SrTi4(AsO4)6 (R-3), at 300 K; r2SCAN meta-GGA; frequency below which heat is carried (50%) 67 cm-1; frequency below which heat is carried (90%) 282 cm-1
NbP4O12 (C2/c, #15), evaluated at temperature T = 300 K; r2SCAN meta-GGA; frequency below which heat is carried (90%) 254 cm-1
lutetium niobate (C2/m, #12), evaluated at temperature T = 600 K; r2SCAN meta-GGA; frequency below which heat is carried (50%) 81 cm-1; frequency below which heat is carried (90%) 556 cm-1
ZrSe2 (P63mc), at 300 K; r2SCAN+rVV10; frequency below which heat is carried (50%) 46 cm-1; frequency below which heat is carried (90%) 123 cm-1